crystal; case; functional; remark; result
amorphous HfO2 with 6.7 OH/nm²; "reaction O-H* + HfCl4 → O-HfCl3* + HCl at a full inhibitor layer of pivalic acid (bound by tBuCOOH + OH* → C5H9O2* + H2O; 3.3 per nm²), less one molecule per cell,, 1.19 nm² of surface per supercell"; HSE06-D3(BJ)//r2SCAN+rVV10; "not checked against measurements; one patch of a glass that a learned potential made"; reaction energy from the separated reactants to the separated products -0.93 eV
amorphous SiO2 with 4.1 OH/nm²; "reaction O-H* + Ru(tmm)(CO)3 → O-Ru(CO)3(tmm·H)* (Ru(tmm)(CO)3 = tricarbonyl(trimethylenemethane)ruthenium) at a full inhibitor layer of octylphosphonic acid (bound by OctPO3H2 + OH* → PC8H18O3* + H2O; 4.1 per nm²), less one molecule per cell,, 1.45 nm² of surface per supercell"; rev-vdW-DF2//r2SCAN+rVV10; "not checked against measurements; one patch of a glass that a learned potential made; the reference layer relaxed to a lower form; the slab has a lower form"; energy of the adsorbed products relative to the separated reactants 1.17 eV
bare TiN(100); "reaction RuO4 → RuO3* + O* at a full inhibitor layer of methanethiol (bound by MeSH → CH3S* + ½ H2; 6.2 per nm²), 1.78 nm² cell"; optB88-vdW//r2SCAN+rVV10; "not checked against measurements; includes a rearrangement of the surface"; energy of the adsorbed products relative to the separated reactants -4.58 eV
H-passivated Si(110) with a single H bonded to every outermost Si atom; reaction Si-H* + MoCl5 → Si-Cl* + MoHCl4, 1.25 nm² of surface per supercell; rev-vdW-DF2//r2SCAN+rVV10; not checked against measurements; "energy of the adsorbed products relative to the separated reactants -0.57 eV; reaction energy from the separated reactants to the separated products -0.13 eV; by-product desorption energy 0.45 eV"
Cu (111), bare; "reaction HfI4 → HfI3* + I* at a full inhibitor layer of butylphosphonic acid (bound by BuPO3H2 → PC4H10O3* + ½ H2; 5.4 per nm²), 1.48 nm² of surface per supercell"; r2SCAN+rVV10; "not checked against measurements; a product has no bond to the surface, and might desorb; a surface atom is drawn up, over an unknown barrier; includes a rearrangement of the surface; the inhibitors move aside, over an unknown barrier"; energy of the adsorbed products relative to the separated reactants -0.28 eV
Ru (0001), bare; "reaction [C6H5S]* + HfCp(NMe2)3 → NMe2* + [C6H5S]Hf(C5H5)(NMe2)2* (HfCp(NMe2)3 = (cyclopentadienyl)tris(dimethylamido)hafnium) at a full inhibitor layer of benzenethiol (bound by PhSH → C6H5S* + ½ H2; 1.9 per nm²), 1.57 nm² of surface per supercell"; r2SCAN+rVV10; not checked against measurements; energy of the adsorbed products relative to the separated reactants -0.02 eV
amorphous Si3N4 with 4.3 NH2 and 4.3 NH per nm²; reaction N-H* + Ru(dmpd)2 → N-Ru(dmpd)* + Hdmpd (Ru(dmpd)2 = bis(2,4-dimethylpentadienyl)ruthenium), 1.16 nm² cell; ωB97M-V//r2SCAN+rVV10; "not checked against measurements; its edge-sharing tetrahedra may be unusually reactive; one patch of a glass that a learned potential made; the slab has a lower form"; overall reaction energy, separated reactants to separated products (annealed surface) 0.59 eV
amorphous MoO3 with 4.1 OH/nm² (model of the native oxide on Mo); "reaction O-H* + MoO2Cl2 → O-MoO2Cl* + HCl at a full inhibitor layer of pyridine (bound by pyridine → C5H4N* + H*; 2.0 per nm²), less one molecule per cell,, 1.46 nm² of surface per supercell"; optB88-vdW//r2SCAN+rVV10; "not checked against measurements; one patch of a glass that a learned potential made"; reaction energy from the separated reactants to the separated products -0.71 eV
Mo (110), bare; "reaction MoCl5 → MoCl4* + Cl* at a full inhibitor layer of phenylphosphonic acid (bound by PhPO3H2 → PC6H6O3* + ½ H2; 2.0 per nm²), less one molecule per cell,, 1.54 nm² of surface per supercell"; rev-vdW-DF2//r2SCAN+rVV10; "not checked against measurements; its electronic state is in doubt"; energy of the adsorbed products relative to the separated reactants -6.55 eV
hydroxylated m-ZrO2(-111) with 4.5 bridging OH/nm²; "reaction [C2H5O]* + MoCl5 → Cl* + [C2H5O]MoCl4 at a full inhibitor layer of ethanol (bound by EtOH + OH* → C2H5O* + H2O; 4.5 per nm²), 1.33 nm² of surface per supercell"; HSE06-D3(BJ)//r2SCAN+rVV10; "not checked against measurements; in the adsorbed product the ligand only bridges to the surface"; energy of the adsorbed products relative to the separated reactants -2.37 eV
pristine NiSi(010) in the Pnma setting, where b is the smallest lattice parameter; "reaction C4H9S* → C4H9* + S* at a full inhibitor layer of butanethiol (bound by BuSH → C4H9S* + H*; 4.4 per nm²), 1.13 nm² of surface per supercell"; rev-vdW-DF2//r2SCAN+rVV10; "r2SCAN+rVV10 missed its lab check on layers' densities and losses; the products may lie far above their lowest places; the slab has a lower form"; reaction energy with products adsorbed 0.08 eV
bare c-TaN(100) (distorted); reaction RuCpEt(CO)2 → Ru(C5H5)(CO)2* + Et* (RuCpEt(CO)2 = dicarbonyl(cyclopentadienyl)(ethyl)ruthenium), 1.54 nm² of surface per supercell; RPBE//r2SCAN+rVV10; "not checked against measurements; a structure isn't fully relaxed; its electronic state is in doubt; the ideal slab's distortion is peculiar to this cell"; reaction energy to the adsorbed products relative to the separated reactants (annealed surface) -1.63 eV